First-principles data

cubic Hf2MoIn in Fm-3m by r²SCAN → bulk elastic modulus 145 GPa
KCaP in F-43m by r²SCANh → calculated E_gap 2.45 eV
BaZnIn in P63/mmc by r²SCAN → volume per atom 32.2 Å³ per atom
orthorhombic AuO(OH) in Pmn21 by HSE → volume per atom 12.9 Å³ per atom
tetragonal BaIr4B4 in I4/m, no spin by r²SCAN → crystal density 12.95 g/cm^3, atomization energy per atom 6.55 eV/atom, DOS(E_F) 0.389 per eV per atom
triclinic silver(II) hexafluoroantimonate (AgSb2F12) in P-1 by a test of r²SCAN+rVV10's magnetic order (no splitting calculated) → mean altermagnetic spin-splitting energy calculated with the HSE06 hybrid functional 0.000 eV
monoclinic cesium tungstate (Cs2WO4) in C2 by r²SCAN+rVV10 → bulk elastic modulus 22 GPa
rhombohedral sodium hexafluorobismuthate (NaBiF6) in R-3 by r²SCAN → crystal density 4.58 g/cm^3, decomposition energy (negative if stable) -79 meV per atom, atomization energy per atom 3.42 eV/atom